First-principles data

formula	space group	theory	remark	formation energy [eV/atom]
Zr3Cd	Pm-3m	r²SCAN	doubtful: it includes the strain energy of another functional's geometry	-0.09
NbSiO4	No. 65	GGA-PBE	-	-2.52